1. interstitial H near the interface of SiO2 on Si(001) under 1.5% biaxial compression, site in a-SiO2 at 0.5 Å from interface no. 1, coordinated by 1 Si in the +1 state and by 1 Si in the -1 state: DFT-r2SCAN (remark: one site in one model; shallow levels aren't counted) most stable charge state over the full Si bandgap 1 e